First-principles data

crystal & case & method & total energy per atom referenced to zero strain [meV atom⁻¹] & uniaxial stress (tension positive) [GPa] \\
\hline
tetragonal molybdenum(IV) oxide & [110] axis strained uniaxially by -3% & MACE-MPA-0 (machine-learned potential) & 10.79 & -9.727 \\